Task: estimate the r2SCAN result for Ba4La2NiO8 [#139].
Answer: volume 17.6 Å³ per atom

Q: What does r2SCAN give for NpOTe [P4/nmm]?
A: The volume is 22.9 Å³ per atom.